Simulation summary

* H atom transfer from adsorbed SiHBr3 to the Si-terminated Mo5Si3(110) surface, leaving SiBr3*: RPBE//rev-vdW-DF2 (remark: not checked against measurements) reaction energy (each species adsorbed separately) -0.57 eV
* amorphous 1:2:1 indium-gallium-zinc oxide, In atom (bonded to 5 O at 2.02 to 2.35 Å), pristine, quenched model 6: HSE06 on r2SCAN geometries (remark: such values missed their lab check, which had only other elements; a learned potential made the glass) quadrupole coupling C_Q of ¹¹⁵In 181 MHz
* a-Ga2O3, Ga atom (bonded to 5 O; 2.76 Å from the defect) at interstitial H (charge -1; as a hydroxyl; nearest metals Ga at 2.4 Å, Ga at 2.5 Å, Ga at 2.8 Å, Ga at 3.0 Å and Ga at 3.0 Å): r²SCAN (remark: not checked against measurements; a learned potential made the glass; metals trap two of the electrons; includes a lasting rearrangement of the glass; without the cell's charged background, about 0.2 eV higher per unit of positive charge; with the core hole its sign may differ) initial-state Ga 1s binding-energy shift (relative to its element's mean in the defect-free film) 0.30 eV, initial-state Ga 1s binding-energy shift (relative to the same atom without the defect) -0.12 eV
* Zn at the Σ5 (001) twist boundary in face-centred cubic Ir, one impurity atom per 0.74 nm²: RPBE (remark: the same calculation in r2SCAN missed its lab check) segregation energy from a substitutional site in bulk Ir (negative if bound) (most stable site) -0.37 eV
* alpha-quartz silicon dioxide, F–Al defect pair (F_{i}–Al_{Si}), total spin moment of 1 μB in the -1 charge state and 0 μB in the -2 charge state: r²SCAN (remark: it has rearranged away from the named sites; the pair isn't bound at some charges; such values missed their lab check) relaxation energy (charge -1, from the geometry of charge -2) 1.20 eV, Huang Rhys factor (charge -1, from the geometry of charge -2) 25, effective phonon energy (charge -1, along the -1/-2 configuration coordinate) 39 meV, relaxation energy (charge -2, from the geometry of charge -1) 1.95 eV, Huang Rhys factor (charge -2, from the geometry of charge -1) 41, effective phonon energy (charge -2, along the -1/-2 configuration coordinate) 42 meV
* Pca2₁ Hf0.5Zr0.5O2 with 12.5% Ce on the cation sites, polar-phase (001) in-plane lattice, ε_∥ = +2%, this phase in its lowest-energy epitaxial orientation, single quasirandom Hf14Zr14Ce4O64 supercell: HSE06 on r2SCAN+rVV10 geometries (remark: not checked against measurements) highest filled level relative to the polar Pca21 film's (aligned at the anions) -0.01 eV, lowest empty level relative to the polar Pca21 film's (aligned at the anions) 0.05 eV
* bare monoclinic HfO2(001), surface Hf atom (bonded to 6 O, and to F of the adsorbate; 1.2 Å below the adsorbate-free surface's top heavy atom) beside reacted XeF2 (split into Xe (on Hf) and 2 × F (on Hf)), coverage 0.95 per nm²: PBEsol ΔSCF on r2SCAN+rVV10 geometries (remark: its lab check passed, but had no case like this; the surface is metastable, as it has a lower form; its calibration, in a metal, may not carry over; other products may be lower; less sure for a transition metal in a compound) core-level Hf 4f7/2 binding energy (from the vacuum level of the adsorbate-free surface, calibrated to one measured line) 21.74 eV
* NbOI2-type phase of monolayer NbOI2, biaxial strain: -1%, polarization reversal: uniform, lattice: fixed: HSE06 on r2SCAN+rVV10 geometries (remark: not checked against measurements; not at this method's own saddle) switching barrier 6.10 meV per 8-atom cell